Calculated properties

formula & space group & theory & remark & result \\
\hline
L12 Rh3Zr & No. 221 & RPBE + Boltzmann transport with electron-phonon scattering & the same calculation in r2SCAN missed its lab check & phonon-limited resistivity at 295 K 13.6 μΩ cm; electron mean free path at 295 K, as ρλ over the phonon-limited resistivity 5.45 nm \\
PdHf2 & No. 139 & PBEsol + Boltzmann transport with electron-phonon scattering & the same calculation in r2SCAN missed its lab check & phonon-limited resistivity at 295 K (along a) 14.8 μΩ cm; phonon-limited resistivity at 295 K (along c) 16.7 μΩ cm; phonon-limited resistivity at 295 K (from the conductivity's mean over directions) 15.4 μΩ cm; electron mean free path at 295 K, as ρλ over the phonon-limited resistivity 7.80 nm \\
fcc lithium metal & - & PBEsol + Boltzmann transport with electron-phonon scattering & - & phonon-limited resistivity at 295 K 9.72 μΩ cm; electron mean free path at 295 K, as ρλ over the phonon-limited resistivity 9.69 nm \\
Al3Ru2 & No. 139 & PBEsol + Boltzmann transport & the same calculation in r2SCAN missed its lab check & phonon-limited resistivity at 295 K (along a) 6.53 μΩ cm; phonon-limited resistivity at 295 K (along c) 21.9 μΩ cm; phonon-limited resistivity at 295 K (averaged over directions) 8.53 μΩ cm \\
Pd2LuSi2 & No. 139 & r2SCAN + Boltzmann transport & this method missed its lab check & phonon-limited resistivity at 295 K (along a) 22.3 μΩ cm; phonon-limited resistivity at 295 K (along c) 9.33 μΩ cm; phonon-limited resistivity at 295 K (averaged over directions) 15.2 μΩ cm \\
Al2Zn2Ca & No. 139 & r2SCAN + Boltzmann transport & this method missed its lab check & phonon-limited resistivity at 295 K (along a) 7.75 μΩ cm; phonon-limited resistivity at 295 K (along c) 10.6 μΩ cm; phonon-limited resistivity at 295 K (averaged over directions) 8.50 μΩ cm \\